GeSi2 (P3m1), neutral Si vacancy (site 4 of 8), 48-atom cell, Ge-rich | PBEsol (remark: doubtful) | defect formation energy: 2.4 eV
WAlBi (No. 107), neutral missing Al atom (V(Al)), 27-atom cell, from the pure elements | PBE | defect formation energy: 0.9 eV
InN (indium nitride) (No. 216), neutral interstitial O atom (O(i)), 32-atom cell, In-rich | MACE-MPA-0 (machine-learned potential) | defect formation energy: 0.5 eV
In3AlN3Sb (Pmm2), neutral Al-on-Sb antisite, 32-atom cell, from the pure elements | PBE+D4 | defect formation energy: 0.3 eV
ordered W0.5Mo0.5SeTe (No. 187), neutral Mo-on-W antisite defect (Mo(W)), under -0.75% of biaxial strain in the (0001) plane (on the ordered crystal's own axes), 24-atom cell, from the pure elements | LDA (remark: doubtful: it includes the strain energy of another functional's geometry) | defect formation energy: -0.6 eV
ordered Si0.5Ge0.5 (No. 156), neutral Ge-on-Si antisite defect (Ge(Si)) (site 1 of 4), 32-atom cell, Ge-rich | PBEsol | defect formation energy: 0.1 eV
alpha-quartz GeO2 (P3221), neutral Ge vacancy, 27-atom cell, O-rich | r2SCAN+D3(BJ)-ATM | defect formation energy: 6.8 eV
InAlO3 (No. 194), neutral missing Al atom (V(Al)), 30-atom cell, from the pure elements | MACE-MPA-0+D3(BJ) (machine-learned potential) | defect formation energy: 11.7 eV
ordered Ga0.6Al0.4P0.8As0.2 (No. 8), neutral interstitial H atom (H(i)), 30-atom cell, from the pure elements | MS2 (remark: doubtful: it includes the strain energy of another functional's geometry) | defect formation energy: 2.0 eV
CuPt-ordered InP0.5As0.5 (No. 160), neutral interstitial P (P(i)), 28-atom cell, from the pure elements | PBE+D3 (remark: doubtful: it includes the strain energy of another functional's geometry) | defect formation energy: 3.0 eV
ordered Sn0.25Ge0.125Si0.625 (No. 111), neutral Sn-on-Ge antisite defect (Sn(Ge)), 32-atom cell, from the pure elements | optB88-vdW (remark: doubtful: it includes the strain energy of another functional's geometry) | defect formation energy: 0.3 eV
ordered Na0.5Li0.5YSe2 (No. 12), neutral interstitial Y (Y(i)), 32-atom cell, from the pure elements | SevenNet-l3i5+D3(BJ) (machine-learned potential) | defect formation energy: -0.9 eV
ordered Ga0.25Al0.75Sb (No. 1), neutral missing Sb atom (V(Sb)) (site 3 of 4), 32-atom cell, from the pure elements | PBE | defect formation energy: 3.3 eV
BiGaO3 (R3c), neutral Bi-on-Ga antisite, 30-atom cell, from the pure elements | LDA (remark: doubtful: it includes the strain energy of another functional's geometry) | defect formation energy: 2.6 eV
TiTaNbN3 (No. 25), neutral Ta-on-Ti antisite defect (Ta(Ti)), 24-atom cell, from the pure elements | LDA (remark: doubtful: it includes the strain energy of another functional's geometry) | defect formation energy: 0.4 eV
InSb (indium antimonide) (No. 156), neutral missing In atom (V(In)), 36-atom cell, Sb-rich | LDA (remark: doubtful: it includes the strain energy of another functional's geometry) | defect formation energy: 2.9 eV
SnBiSbSe4 (No. 160), neutral Sn-on-Bi antisite defect (Sn(Bi)), 28-atom cell, from the pure elements | rev-vdW-DF2 | defect formation energy: 0.1 eV
ordered Hg0.5Cd0.5S0.5Te0.5 (No. 115), neutral missing Hg atom (V(Hg)), 32-atom cell, from the pure elements | PBE (remark: doubtful) | defect formation energy: 1.6 eV
ordered Sc0.8In0.2N (No. 166), neutral missing N atom (V(N)) (site 2 of 3), 30-atom cell, from the pure elements | vdW-DF-C09 (remark: doubtful: it includes the strain energy of another functional's geometry) | defect formation energy: 4.5 eV
Cu3Au-type NiPt3, neutral interstitial O atom (O(i)), 32-atom cell, Pt-rich | PBEsol (remark: doubtful) | defect formation energy: 2.5 eV
ordered Sc0.5In0.5N (No. 166), neutral missing Sc atom (V(Sc)), under -2% of biaxial strain in the (0001) plane ({111} on the underlying cubic axes), 28-atom cell, from the pure elements | PET-OMat-S (machine-learned potential) | defect formation energy: 8.2 eV
BaLiAgGeSe4 (No. 82), neutral missing Li atom (V(Li)), 32-atom cell, from the pure elements | r²SCAN | defect formation energy: 2.6 eV
ordered Zr0.25Ti0.75O2 (No. 1), neutral missing O atom (V(O)) (site 8 of 8), 24-atom cell, from the pure elements | SevenNet-l3i5+D3(BJ) (machine-learned potential) | defect formation energy: 5.3 eV
alpha-aluminum oxide, neutral missing O atom (V(O)), 40-atom cell, O-rich | r²SCAN (remark: doubtful: it includes the strain energy of another functional's geometry) | defect formation energy: 7.6 eV
InAl2P3 (No. 156), neutral interstitial In (In(i)), 24-atom cell, from the pure elements | PET-OMat-S+D3(BJ) (machine-learned potential) | defect formation energy: 3.9 eV
WTiSiGe (No. 25), neutral missing Ge atom (V(Ge)) (next to 2 Ge, 4 Si, 4 Ti and 2 W), 32-atom cell, from the pure elements | r2SCAN+rVV10 (remark: doubtful: it includes the strain energy of another functional's geometry) | defect formation energy: 2.2 eV
Ge5Si (No. 156), neutral Ge-on-Si antisite defect (Ge(Si)), 24-atom cell, Si-rich | PET-OMAD-S (machine-learned potential) | defect formation energy: 0.0 eV
MgGeN2 (magnesium germanium nitride) (No. 166), neutral interstitial H atom (H(i)), 28-atom cell, from the pure elements | PBEsol | defect formation energy: 2.6 eV
hP12-tungsten diboride, neutral missing B atom (V(B)) (site 3 of 3), 48-atom cell, B-rich | r2SCAN+rVV10 (remark: doubtful: it includes the strain energy of another functional's geometry) | defect formation energy: -0.1 eV
In2SbAs (P-4m2), neutral As vacancy, 32-atom cell, from the pure elements | r2SCAN+D3(BJ) (remark: doubtful: it includes the strain energy of another functional's geometry) | defect formation energy: 2.6 eV
MgSc7 (No. 187), neutral missing Sc atom (V(Sc)) (site 3 of 3), 24-atom cell, Sc-rich | LDA | defect formation energy: 1.9 eV
ScZnInO4 (No. 74), neutral missing In atom (V(In)), 28-atom cell, from the pure elements | MACE-MPA-0 (machine-learned potential) | defect formation energy: 7.2 eV